According to r2SCAN meta-GGA, Hf2RhCu (P4/mmm) has a colour CIELAB (L*) of 76, a colour CIELAB (a*) of -1, a colour CIELAB (b*) of 14 and a colour CIELAB (C*) of 14.